Formula & Theory & Main peak position of the TDDFT energy-loss function [eV] \\
\hline
Heusler Ni2MnSb & time-dependent r2SCAN & 19.6 \\